Task: estimate the LDA result for the TaCo2B4 (001) surface (Immm, no. 71) (6.2 Å thick film).
Answer: vacuum work function 5.36 eV

Task: estimate the HSE06 result for a W-on-vanadium substitution in NbVP (P31m, no. 157) (1 in every 9 substituted).
Answer: N(E) within ~0.4 eV of EF 0.343 states/eV per atom

Q: What does PBEsol give for the Au2In6Sn (10-10) surface (P-3m1, no. 164) (12.1 Å thick film)?
A: The surface energy is 0.66 J m⁻².

Q: What does LDA give for ordered In0.75Ga0.25Te0.75Se0.125S0.125 (P1, no. 1) (remark: doubtful: it includes the strain energy of another functional's geometry)?
A: The ΔE_mix vs. Cm In3GaTe3Se and Cm In3GaTe3S is 0.265 meV per atom.

Task: estimate the r2SCAN result for the La3RhAl3Ge2 (10-10) surface (P-62m, no. 189) (6.2 Å thick film).
Answer: mean nearest-neighbor separation 2.753 angstrom, slab thickness d between the centres of the outermost atoms 5.136 angstrom and minimum interatomic distance 2.616 angstrom

Task: estimate the HSE06 result for a Ni-on-Co substitution in SrCo2Al9 (P6/mmm, no. 191) (1 in every 4 substituted).
Answer: ΔE_sub -0.32 eV

Q: What does LDA give for the RbMo3Se3 (0001) surface (P63/m, no. 176) (8.9 Å thick film)?
A: The calculated smallest direct gap is 0.344 eV.

Task: estimate the r2SCAN result for the TiTaZnC (11-20) surface (R3m, no. 160) (6.1 Å thick film).
Answer: N(E) within ~0.2 eV of EF 0.758 states/eV per atom

Task: estimate the HISS result for a neutral O interstitial in Mg7Au (Fm-3m, no. 225) (64 atoms per supercell) (remark: doubtful).
Answer: N(E) within ~0.4 eV of EF 0.395 states/eV per atom

Task: estimate the GAM result for a neutral Rb vacancy (4-fold site) in Rb3NiO2 (P41212, no. 92) (24 atoms per supercell).
Answer: calculated largest gap near EF 0.928 eV and calculated energy gap between occupied and unoccupied states 0.000 eV

Task: estimate the TASK result for a free-standing 2D crystal of AsP.
Answer: IP 5.96 eV

Task: estimate the rev-vdW-DF2+SOC result for the (100) surface of Ta4Cr (I4/m) (3.6 Å film).
Answer: magnetic moment 0.68 μB/atom